Calculated properties

- NaCaNi2Ti8N12 (C2/m): r2SCAN (remark: the magnetic order is undecided) maximum local magnetic moment 0.71 Bohr magnetons, magnetization 0.07 T, absolute value of the spin polarization at E_F 47 %, energy change from FM to the most stable non-FM ordering 0.0 meV per magnetic atom
- BaCoZnAs2 (Imma): r2SCAN D_calc 6.17 g/cm3, formation energy with respect to competing phases 78 meV per atom, cohesive energy 3.45 eV per atom, electronic density of states at the Fermi level N(E_F) 0.09 per eV per atom